Simulation summary

We ran PET-OMat-S+D3(BJ) (machine-learned potential) on Li7VO6 [R3] and found that its second-order elastic constant C44 is 78.94 GPa, its Poisson's ratio ν_H in the Hill approximation is 0.261, its polycrystalline longitudinal sound velocity is 8.241 km/s, its v_t (polycrystal) is 4.688 km/s and its θ_D from the mean sound velocity is 762.0 K.
When MgLaPd4In2 [R-3m] is calculated with MACE-MPA-0 (machine-learned potential), the second-order elastic constant C44 is 23.89 GPa, the Poisson's ratio ν_H in the Hill approximation is 0.356, the polycrystalline longitudinal sound velocity is 3.572 km/s, the v_t (polycrystal) is 1.691 km/s and the θ_D from the mean sound velocity is 208.7 K.
We ran SevenNet-l3i5 (machine-learned potential) on Cd2PbS3 [I4/mmm] and found that its second-order elastic constant C44 is 11.83 GPa, its Poisson's ratio ν_H in the Hill approximation is 0.345, its polycrystalline longitudinal sound velocity is 3.821 km/s, its v_t (polycrystal) is 1.860 km/s and its θ_D from the mean sound velocity is 218.7 K.
We ran PBEsol on TlCuSe [P63/mmc] and found that its second-order elastic constant C44 is 17.98 GPa, its Poisson's ratio ν_H in the Hill approximation is 0.355, its polycrystalline longitudinal sound velocity is 2.900 km/s, its v_t (polycrystal) is 1.375 km/s and its θ_D from the mean sound velocity is 162.4 K.
When VIr3 [Pm-3m] (under an applied pressure of 2 GPa) is calculated with LDA, the second-order elastic constant C44 is 304.4 GPa, the Poisson's ratio ν_H in the Hill approximation is 0.230, the polycrystalline longitudinal sound velocity is 6.068 km/s, the v_t (polycrystal) is 3.596 km/s and the θ_D from the mean sound velocity is 499.8 K.
We ran SevenNet-l3i5 (machine-learned potential) on Ir3Au5 [P4/mmm] and found that its second-order elastic constant C44 is 28.98 GPa, its Poisson's ratio ν_H in the Hill approximation is 0.435, its polycrystalline longitudinal sound velocity is 3.597 km/s, its v_t (polycrystal) is 1.220 km/s and its θ_D from the mean sound velocity is 161.4 K.
When MgCd2Zn3Te6 [P3m1] is calculated with SevenNet-l3i5 (machine-learned potential), the second-order elastic constant C44 is 12.50 GPa, the Poisson's ratio ν_H in the Hill approximation is 0.331, the polycrystalline longitudinal sound velocity is 3.328 km/s, the v_t (polycrystal) is 1.671 km/s and the θ_D from the mean sound velocity is 174.4 K.
When MnFe2MgN [P4/mmm] is calculated with LDA (remark: doubtful), the second-order elastic constant C44 is 114.6 GPa, the magnetocrystalline anisotropy per atom (positive favours an easy axis over an easy plane) is -0.070 meV/atom, the magnetocrystalline anisotropy energy density (positive for an easy axis) is -1.106 MJ/m³, the orbital magnetic moment of the most magnetic element is 0.038 μ_B, the Poisson's ratio ν_H in the Hill approximation is 0.252 and the polycrystalline longitudinal sound velocity is 7.806 km/s.
When OsAl2B2 [P4/mbm] (at the lattice parameters of FeAl2B2) is calculated with SevenNet-0 (machine-learned potential), the second-order elastic constant C44 is 93.50 GPa, the Poisson's ratio ν_H in the Hill approximation is 0.349, the polycrystalline longitudinal sound velocity is 6.916 km/s, the v_t (polycrystal) is 3.329 km/s and the θ_D from the mean sound velocity is 525.8 K.
When BeO [Fm-3m] is calculated with PBEsol, the second-order elastic constant C44 is 307.0 GPa and the Poisson's ratio ν_H in the Hill approximation is 0.232. When BeO (P63mc) is measured, the Poisson's ratio is 0.26 (ceramic).
When ScTiP2 [R-3m] is calculated with MACE-MPA-0 (machine-learned potential), the second-order elastic constant C44 is 123.5 GPa, the Poisson's ratio ν_H in the Hill approximation is 0.193, the polycrystalline longitudinal sound velocity is 8.039 km/s, the v_t (polycrystal) is 4.960 km/s and the θ_D from the mean sound velocity is 637.3 K.
We ran PBEsol on In4GaN5 [I-4m2] and found that its second-order elastic constant C44 is 86.65 GPa, its Poisson's ratio ν_H in the Hill approximation is 0.318, its Vickers hardness H_V from an empirical formula is 8.950 GPa, its polycrystalline longitudinal sound velocity is 5.709 km/s, its v_t (polycrystal) is 2.950 km/s and its θ_D from the mean sound velocity is 402.3 K.
When V6GaN [R-3] is calculated with MACE-MPA-0 (machine-learned potential), the second-order elastic constant C44 is 21.38 GPa, the Poisson's ratio ν_H in the Hill approximation is 0.412, the polycrystalline longitudinal sound velocity is 5.094 km/s, the v_t (polycrystal) is 1.970 km/s and the θ_D from the mean sound velocity is 284.6 K.
We ran PET-MAD-S 1.6 (machine-learned potential) on SrPdCu4 [P-6m2] and found that its second-order elastic constant C44 is 44.11 GPa, its Poisson's ratio ν_H in the Hill approximation is 0.301, its polycrystalline longitudinal sound velocity is 4.152 km/s, its v_t (polycrystal) is 2.214 km/s and its θ_D from the mean sound velocity is 291.0 K.
We ran MACE-MPA-0 (machine-learned potential) on W4Fe [I4/m] and found that its second-order elastic constant C44 is 110.2 GPa, its Poisson's ratio ν_H in the Hill approximation is 0.336, its polycrystalline longitudinal sound velocity is 4.950 km/s, its v_t (polycrystal) is 2.461 km/s and its θ_D from the mean sound velocity is 331.9 K.
We ran SevenNet-l3i5 (machine-learned potential) on ZrMoNi2Ge4 [P4mm] (remark: doubtful: it relaxed to a cell whose proportions differ from the given one's by over 8%) and found that its second-order elastic constant C44 is 62.70 GPa, its Poisson's ratio ν_H in the Hill approximation is 0.329, its polycrystalline longitudinal sound velocity is 5.104 km/s, its v_t (polycrystal) is 2.578 km/s and its θ_D from the mean sound velocity is 346.4 K.